compound	space group	case	method	remark	result
Ni3Si	Pm-3m	Nb impurity, rich limits set by the pure elements or spontaneous vacancies, ignoring other compounds	optB86b-vdW on r2SCAN geometries	the same calculation in r2SCAN missed its lab check; this route is in doubt	equilibrium activation energy of diffusion by Ni vacancies, from its most stable site (Ni-rich) 4.18 eV; equilibrium activation energy of diffusion by Ni vacancies, from its most stable site (Si-rich) 1.55 eV
Ni2Si	Pnma	Ca impurity, rich limits set by the pure elements or spontaneous vacancies, ignoring other compounds	DFT (r2SCAN)	this method missed its lab check; this route is in doubt	equilibrium activation energy of diffusion by Ni vacancies, from its most stable site (Ni-rich) 3.88 eV; equilibrium activation energy of diffusion by Ni vacancies, from its most stable site (Si-rich) 1.58 eV
Al3Ni2	P-3m1	Cr impurity, rich limits set by the pure elements or spontaneous vacancies, ignoring other compounds	optB86b-vdW on r2SCAN geometries	the same calculation in r2SCAN missed its lab check; this route is in doubt	equilibrium activation energy of diffusion by Ni vacancies, from its most stable site (Ni-rich) 5.46 eV; equilibrium activation energy of diffusion by Al vacancies, from its most stable site (Ni-rich) 2.48 eV; equilibrium activation energy of diffusion by Ni vacancies, from its most stable site (Al-rich) 2.43 eV; equilibrium activation energy of diffusion by Al vacancies, from its most stable site (Al-rich) 4.60 eV
NiAl	Pm-3m	dissolved Cr, rich limits set by the pure elements or spontaneous vacancies, ignoring other compounds	PBEsol on r2SCAN geometries	the same calculation in r2SCAN missed its lab check; this route is in doubt	equilibrium activation energy of diffusion by Ni vacancies, from its most stable site (Ni-rich) 5.08 eV; equilibrium activation energy of diffusion by Ni vacancies, from its most stable site (Al-rich) 2.63 eV